First-principles data

Q: What does DFT (PBEsol) give for a (110) film of MgO (about 7 Å thick, with Zn for the outermost Mg)?
A: The EA is 4.8 eV.

Task: estimate the PBE0@PBE result for a (11-20)-oriented film of Br2 Cs1 K1 (roughly 7 Å in thickness, outermost Cs sites occupied by Rb).
Answer: EA 1.2 eV

Q: What does SCAN give for a free-standing 2D crystal of Pt1 S2 in P-3m1, No. 164 (4 ML)?
A: The EA is 4.9 eV.

Q: What does HSE06 hybrid DFT give for a free-standing 2D crystal of Bi1 S2 Sc3 Se2 Te2 (remark: doubtful)?
A: The EA is 4.9 eV.

Task: estimate the DFT (PBEsol) result for the (100) facet of O4 Ti1 Zr1 in C2/m, No. 12 (15.4 Å thick film).
Answer: EA 4.2 eV

Task: estimate the DFT (PBE) result for the (010) facet of Al1 N2 Sc1 in Cm, No. 8 (15.2 Å thick film).
Answer: EA 1.9 eV

Q: What does PBE+D3(BJ) give for the (11-20) facet of As1 In2 N1 in P3m1, No. 156 (7.7 Å thick film)?
A: The EA is 4.5 eV.

Task: estimate the r2SCAN meta-GGA result for a free-standing 2D crystal of I2 In1 Tl1 (remark: doubtful).
Answer: EA 2.5 eV

Q: What does vdW-DF2 give for a free-standing 2D crystal of Hf1 S3 in P21/m, No. 11 (1-layer slab)?
A: The EA is 5.0 eV.

Task: estimate the HSE06 hybrid DFT result for a free-standing 2D crystal of O3 Pd1 Se1.
Answer: EA 3.8 eV

Q: What does r2SCAN meta-GGA give for the (11-20) facet of Mg1 O2 Zn1 in P3m1, No. 156 (8.2 Å thick film)?
A: The EA is 3.2 eV.

Task: estimate the PBEsol+D3(BJ) result for the (010) facet of Cd2 S1 Se1 in Pmc21, No. 26 (21.9 Å thick film).
Answer: EA 4.6 eV

Q: What does r2SCAN+D3(BJ) give for the (110) facet of Al1 As1 (10.0 Å thick film)?
A: The EA is 4.5 eV.
Experiment gives Al1 As1 (F-43m) an electron affinity of 3.5 eV (approximate value).

Task: estimate the PBE+D3(BJ) result for a sheet of MoSSe in P-3m1 (3 layers) (remark: doubtful).
Answer: EA 3.9 eV

Q: What does DFT (PBE) give for the (11-20) facet of Al3 As1 Ga2 Sb4 in R3m, No. 160 (4.3 Å thick film)?
A: The EA is 3.7 eV.

Task: estimate the DFT-LDA result for the (11-20) facet of hexagonal diamond Si (d_slab = 5.7 Å, hydrogen termination).
Answer: EA 3.3 eV

Q: What does r2SCAN meta-GGA give for the (001) surface of clinopyroxene MgGeO3 in C2/c (10.2 Å film)?
A: The EA is 3.4 eV.

Q: What does DFT-LDA give for a sheet of BiSbTe3 in R3m (3 layers) (remark: doubtful)?
A: The EA is 4.5 eV.

Q: What does WC give for the (11-20) surface of InGa2As3 in P3m1 (4.2 Å film)?
A: The EA is 3.6 eV.

Q: What does DFT-LDA give for the (101) facet of Ge1 S4 Zn2 in I-42m, No. 121 (4.7 Å thick film)?
A: The EA is 3.8 eV.

Task: estimate the r2SCAN meta-GGA result for the (110) surface of SnO2 in I-42d (10.3 Å film).
Answer: EA 6.1 eV
When SnO2 (P42/mnm) is measured, the electron affinity is 4.3 eV.

Task: estimate the r2SCAN meta-GGA result for a free-standing 2D crystal of S1 Se1 Si1 (remark: doubtful).
Answer: EA 5.2 eV

Q: What does DFT (PBE) give for the (010) facet of As1 Ga3 P2 in Imm2, No. 44 (5.9 Å thick film)?
A: The EA is 4.8 eV.

Task: estimate the HSE06 hybrid DFT result for a free-standing 2D crystal of Ge1 S4 Sn1.
Answer: EA 5.2 eV